{"compound": "gaseous GeEt3Cl⁺", "system": "doublet, cation of: chlorotriethylgermane", "method": "ωB97X-D3(BJ)", "maximum bond angle θ(C-Ge-Cl) [°]": 112}